Mn in an interstitial position in Si-I (charge state 0, total spin 3/2, approximate point group C3v) was studied in DD-PBE0 on HSE06 geometries, where its net spin on all the Mn atoms equals 3.10 electrons and its net spin on all the Si atoms equals -0.10 electrons.